According to r²SCAN, VRuCoPt (space group Pmmm) has a cell volume per atom of 12.8 A^3/atom.